Simulation summary

HSE06 hybrid DFT predicts that the V_{O}–Sc_{Hf} center in monoclinic hafnium dioxide (charge +2, spin 1/2, on the O site with 3 Hf at a mean 2.08 Å, about C1 symmetry, nucleus: O with 3 Hf at 2.04 to 2.19 Å, 2.56 Å from the atom with the most spin) has a smallest-magnitude principal value of the ¹⁷O hyperfine tensor of -2.53 MHz, a ¹⁷O A-tensor eigenvalue of intermediate magnitude of -3.09 MHz, an oxygen-17 hyperfine interaction tensor eigenvalue farthest from zero of -53.5 MHz and a core contribution to the ¹⁷O Fermi contact term of 14.3 MHz.
HSE06 hybrid DFT predicts that a Pt_{Zr} center in monoclinic zirconium oxide (charge +1, spin 1/2, about C1 symmetry, nucleus: O with 3 Zr at 2.03 to 2.18 Å, 3.01 Å from the atom with the most spin) has a smallest-magnitude principal value of the ¹⁷O hyperfine tensor of 0.33 MHz, a ¹⁷O A-tensor eigenvalue of intermediate magnitude of 0.52 MHz, an oxygen-17 hyperfine interaction tensor eigenvalue farthest from zero of -7.99 MHz and a core contribution to the ¹⁷O Fermi contact term of 2.25 MHz.
HSE06 hybrid DFT predicts that the O_{i}–O_{i} center in cubic yttrium(III) oxide (charge +1, spin 1/2, about C1 symmetry, nucleus: O with 4 Y at 2.27 to 2.32 Å, 2.68 Å from the atom with the most spin) has a smallest-magnitude principal value of the ¹⁷O hyperfine tensor of 1.75 MHz, a ¹⁷O A-tensor eigenvalue of intermediate magnitude of 2.07 MHz, an oxygen-17 hyperfine interaction tensor eigenvalue farthest from zero of -12.7 MHz and a core contribution to the ¹⁷O Fermi contact term of 3.87 MHz.
HSE06 hybrid DFT predicts that Cl on O's site next to F on O's site in alpha-Al2O3 in R-3c (charge +1, spin 1/2, about C1 symmetry, nucleus: O with 4 Al at 1.77 to 2.20 Å, 2.2 Å from the atom with the most spin) (remark: this charge is never the stable one) has a smallest-magnitude principal value of the ¹⁷O hyperfine tensor of -123 MHz, a ¹⁷O A-tensor eigenvalue of intermediate magnitude of -123 MHz, an oxygen-17 hyperfine interaction tensor eigenvalue farthest from zero of -164 MHz and a core contribution to the ¹⁷O Fermi contact term of 8.75 MHz.
HSE06 hybrid DFT gives a Hg_{Ti} center in rutile titanium(IV) oxide (charge -1, spin 1/2, about Ci symmetry, nucleus: O with 2 Ti at 1.83 to 1.86 Å and 1 Hg at 2.31 Å, 2.31 Å from the atom with the most spin, mean of 2 alike) (remark: this charge is never the stable one) a smallest-magnitude principal value of the ¹⁷O hyperfine tensor of 4.40 MHz, a ¹⁷O A-tensor eigenvalue of intermediate magnitude of 4.57 MHz, an oxygen-17 hyperfine interaction tensor eigenvalue farthest from zero of -8.80 MHz and a core contribution to the ¹⁷O Fermi contact term of 3.78 MHz.